H2O2 adsorbed on α-cristobalite SiO2(101) with 4.9 Si-CH3 per nm², coverage 0.61 per nm², intact | r²SCAN+rVV10 | minimum H···O distance of the O–H···O hydrogen bonds donated by the adsorbate: 1.92 angstrom | largest change in O-H bond length on adsorption: 0.010 angstrom | largest Δr(O–O) upon adsorption: -0.003 angstrom
iPrOH adsorbed on amorphous Si3N4 with 4.3 NH2 and 4.3 NH per nm², coverage 0.86 per nm², intact | r²SCAN+rVV10 (remark: one small patch, and a learned potential made the glass; the surface is metastable, as it has a lower form) | shortest hydrogen bond donated by the adsorbate's O-H group, H···N distance: 1.92 angstrom | largest change in O-H bond length on adsorption: 0.026 angstrom